corundum (Al2O3), Sr_Al, defect charge -1, with off-site relaxation of Sr, no phonon scattering by electrons or holes, mean over crystal directions by PBEsol (partly with r2SCAN force constants) + T-matrix and Boltzmann transport (remark: the same calculation in r2SCAN missed its lab check on dopants that give free carriers; the defect's scattering is probably a little low) → n_defect for a 10% reduction in κL at 300 K 2e+19 per cm³, n_defect for a 50% reduction in κL at 300 K 3.6e+20 per cm³
3C-SiC (F-43m), interstitial Li, charge +1, no free-carrier scattering by HSE06 (partly with r2SCAN force constants) + T-matrix and Boltzmann transport (remark: the same calculation in r2SCAN missed its lab check on dopants that give free carriers; the defect's scattering is probably a little low; may not be converged in the phonon mesh) → n_defect for a 10% reduction in κL at 300 K 2.9e+19 per cm³, n_defect for a 50% reduction in κL at 300 K 6.3e+20 per cm³
zinc-blende InP, Sb_In, +1 charge state with 1 unpaired e⁻, excluding scattering by free carriers by HSE06 (partly with r2SCAN force constants) + T-matrix and Boltzmann transport (remark: the same calculation in r2SCAN missed its lab check on dopants that give free carriers; the defect's scattering is probably a little low; leaves out scattering by the defect's spin or reorientation; from a small supercell, whose images affect the defect strongly) → n_defect for a 10% reduction in κL at 300 K 5.8e+17 per cm³, n_defect for a 50% reduction in κL at 300 K 2e+19 per cm³
zinc-blende GaP, Ga vacancy, q = -3, no scattering by free electrons or holes by r2SCAN + T-matrix and Boltzmann transport (remark: this method missed its lab check on dopants that give free carriers; the defect's scattering is probably a little low; the change in the bonds probably reaches beyond the atoms calculated; a lower structure may have been missed; this charge state may not be the stable one) → n_defect for a 10% reduction in κL at 300 K 2.4e+18 per cm³, n_defect for a 50% reduction in κL at 300 K 3.1e+19 per cm³
monoclinic HfO2 (P21/c), P on Hf's site, charge -1, P relaxed off the site, no free-carrier scattering, averaged over directions by PBEsol (partly with r2SCAN force constants) + T-matrix and Boltzmann transport (remark: the same calculation in r2SCAN missed its lab check on dopants that give free carriers; the defect's scattering is probably a little low; the host's anharmonic force constants fit less well than usual) → n_defect for a 10% reduction in κL at 300 K 5.7e+19 per cm³, n_defect for a 50% reduction in κL at 300 K 8.7e+20 per cm³
α-Ga2O3 (R-3c, #167), C_Ga, defect charge +1, with off-site relaxation of C, no phonon scattering by electrons or holes, mean over crystal directions by HSE06 (partly with r2SCAN force constants) + T-matrix and Boltzmann transport (remark: the same calculation in r2SCAN missed its lab check on dopants that give free carriers; the defect's scattering is probably a little low) → n_defect for a 10% reduction in κL at 300 K 4.2e+19 per cm³, n_defect for a 50% reduction in κL at 300 K 6.6e+20 per cm³
C (Fd-3m), H on C's site, neutral, 1 unpaired electron, H relaxed off the site by PBEsol (partly with r2SCAN force constants) + T-matrix and Boltzmann transport (remark: the same calculation in r2SCAN missed its lab check; leaves out scattering by the defect's spin or reorientation; from a small supercell, whose images affect the defect strongly) → n_defect for a 10% reduction in κL at 300 K 1.4e+18 per cm³, n_defect for a 50% reduction in κL at 300 K 1.8e+19 per cm³
diamond-cubic Ge, O_Ge, charge q = 0, with off-site relaxation of O by HSE06 (partly with r2SCAN force constants) + T-matrix and Boltzmann transport (remark: the same calculation in r2SCAN missed its lab check; from a small supercell, whose images affect the defect strongly; rough, as an atom is too loosely held to be harmonic; rough, as it relaxed to another structure than r2SCAN's; that move may be an artifact of one k-point; rough, as its distortion may be an artifact of one k-point) → n_defect for a 10% reduction in κL at 300 K 8.3e+17 per cm³, n_defect for a 50% reduction in κL at 300 K 2.8e+19 per cm³